Calculated properties

SiO2(001) (I-42d)/CdUO4(010) was studied in r2SCAN+rVV10 with HSE06 band edges, where its valence offset (film less substrate) equals -1.45 eV and its conduction offset (film less substrate) equals 2.87 eV.
crystalline Re3Ti on amorphous HfSiO4 with 4.5 O/nm² between them was studied in r2SCAN with HSE06 band edges (remark: a learned potential made the glass; doubtful), where its hole barrier equals 4.12 eV.
Ga2AsP(100) [zincblende (110)]/BeTe(110) was studied in r2SCAN+rVV10 (remark: not checked against measurements), where its valence offset (film less substrate) equals -0.03 eV and its conduction offset (film less substrate) equals -0.67 eV.
Ir3Tc on amorphous HfSiO4 was studied in DFT (r2SCAN) (remark: a learned potential made the glass; this method failed a lab check: effective work function on HfO₂), where its effective work function equals 5.029 eV.